We ran rev-vdW-DF2 on Mo(N(CH3)2)3 adsorbed on Si-terminated tetragonal MoSi2(112) precovered with 14.5 Si per nm² (surface cell area 1.65 nm²) (remark: the surface itself rearranges; an adsorbed state may be short-lived; the search may have missed a lower arrangement of the layer) and found that its shortest bond from adsorbate Mo to surface Si is 2.38 Å, its shortest bond from adsorbate N to surface Si is 1.84 Å, its longest Mo-N bond length within the adsorbate is 2.48 Å and its longest C-N bond length within the adsorbate is 1.49 Å.

We ran r²SCAN on an O atom (bonded to 2 In and 2 Zn at 2.05 to 2.18 Å) in non-crystalline In–Ga–Zn oxide with [In]:[Ga]:[Zn] = 3:1:2 (undefected host, quenched structure no. 4) (remark: such values missed their lab check; a learned potential made the glass) and found that its quadrupole coupling C_Q of ¹⁷O is -1.57 MHz and its field-gradient asymmetry η is 0.39.

When the Zn–Br pair (neutral atoms, isolated) (lowest-energy electronic solution found, classical scattering integral over the repulsive part of the pair potential, energy as E_CM) is calculated with scalar-relativistic MP2 (remark: not checked against measurements), the momentum-transfer cross section (at 100 eV) is 3.79 Å², the momentum-transfer cross section (at 300 eV) is 2.38 Å², the momentum-transfer cross section (at 1000 eV) is 1.35 Å² and the momentum-transfer cross section (at 3000 eV) is 0.695 Å².

When vanadium-doped 2H-MoS2 (P63/mmc) at a doping level of 3.7×10²⁰ atoms/cm³ (2% Mo-site substitution) (layered bulk, neutral dopants in a periodic supercell, undoped r2SCAN+rVV10 lattice parameters, without SOC) is calculated with TASK on r2SCAN+rVV10 geometries (remark: the same calculation in HSE06 missed its lab check), the optical effective mass (undoped host with as many holes in rigid bands) is 0.752 m_e and the unscreened plasma energy (undoped host with as many holes in rigid bands) is 0.823 eV.

We ran PBE0-D3(BJ) on gaseous Pd(mmp)2 (mmp: 1-methoxy-2-methyl-2-propoxo) and found that its dipole moment is 1.08 D, its HOMO energy is -5.47 eV, its theoretical HOMO-LUMO gap is 4.35 eV, its zero-point energy is 838.4 kJ/mol, its standard entropy at 298 K is 565 J/(mol K) and its harmonic wavenumber of the strongest infrared band is 990 cm-1.

We ran rev-vdW-DF2 on the elementary step MoO2Cl2* + Si* → MoO2Cl* + SiCl* on Mo(321) (remark: this method puts whole depositions too far uphill) and found that its reaction energy (each species adsorbed separately) is 0.73 eV.

We ran RPBE-D3//r2SCAN+rVV10 on Si(nPr)(OMe)3 adsorbed on amorphous Si2N2O with 1.7 NH2, 3.4 OH and 3.4 NH per nm² (undissociated, 0.85 molecules/nm²) (remark: not checked against measurements; one small patch, and a learned potential made the glass; the surface is metastable, as it has a lower form) and found that its adsorption energy (negative if bound) is -0.90 eV.

We ran transition-state theory on r2SCAN+rVV10 on one CH4 molecule in amorphous SiO2 of low density (at one cell's bottleneck, in a ring of 10 Si and 10 O atoms, centred 2.79 Å from the nearest atom of the undisturbed glass, closest contact H to O 2.42 Å) (remark: not checked against measurements; the glass is a bond-switching model; uncertain by an order of magnitude or more; a real film may be far more permeable) and found that its log10 of the permeability in mol/(m s Pa) (that cell's, dilute gas, 25 °C) is -15.0, its log10 of the permeability in mol/(m s Pa) (that cell's, dilute gas, 200 °C) is -14.7, its log10 of the permeability in mol/(m s Pa) (that cell's, dilute gas, 400 °C) is -14.4 and its log10 of the permeability in mol/(m s Pa) (that cell's, dilute gas, 900 °C) is -13.9.

When As on O's site in monoclinic HfO2 (P21/c) (charge +1, on the O site with 3 Hf at 2.04 to 2.14 Å, atom: O with 1 As at 1.98 Å and 3 Hf at 2.09 to 2.21 Å, 2.0 Å from the defect) is calculated with HSE06 ΔSCF on r2SCAN geometries (remark: such values missed their lab check), the core-level O 1s binding-energy shift (relative to the same site in the perfect crystal) is 0.96 eV and the core-level O 1s binding-energy shift (relative to the mean over O's sites in the perfect crystal) is 0.70 eV.

When the reaction OH* + BuSH → SBu* + H2O (BuSH = butanethiol) on amorphous WO3 with 4.1 OH per nm² (a model of tungsten's native oxide) (1.46 nm² cell, gas at 10 Pa) is calculated with transition-state theory on HSE06-D3(BJ)//r2SCAN+rVV10 (remark: r2SCAN+rVV10 missed its lab check on sticking probabilities; an upper limit; from a constrained structure, not a true saddle; one patch of a glass that a learned potential made; with estimated vibrations), the log10 of the net rate per site in s⁻¹, ignoring competing reactions (150 °C) is -7.9, the log10 of the net rate per site in s⁻¹, ignoring competing reactions (250 °C) is -6.4, the log10 of the net rate per site in s⁻¹, ignoring competing reactions (350 °C) is -5.4 and the log10 of the net rate per site in s⁻¹, ignoring competing reactions (450 °C) is -4.6.

When the reaction CH3* + H* → CH4(g) (recombinative desorption) at the two atoms of the upper terrace's last dimer (Si-CH3 and Ge-H) on stepped silicon (001)-(2×1) surface, rebonded SB edge structure, all other surface sites capped by H (4.73 nm² surface cell) is calculated with transition-state theory on HSE06-D3(BJ)//r2SCAN+rVV10 with a ωB97M-V cluster correction (remark: r2SCAN+rVV10 missed its lab check on barriers), the log10 of the rate constant of crossing the barrier in s⁻¹ (400 °C) is -7.0, the log10 of the rate constant of crossing the barrier in s⁻¹ (600 °C) is -2.3, the log10 of the rate constant of crossing the barrier in s⁻¹ (800 °C) is 0.7 and the log10 of the rate constant of crossing the barrier in s⁻¹ (1000 °C) is 2.7.

We ran RPBE-D3//r2SCAN+rVV10 on AlMe3 adsorbed on β-Si3N4(0001) with 6.0 Cl and 6.0 NH per nm² (coverage 0.67 per nm², reacted: split into AlC2H6Cl (with Cl from the surface, unbound) and CH3 (on Si), 1 Al-C bond opened) (remark: not checked against measurements; counts from the monomer, though the vapour can be largely dimers; other products may be lower) and found that its reactive adsorption energy from the gas (negative if exothermic) is -1.20 eV.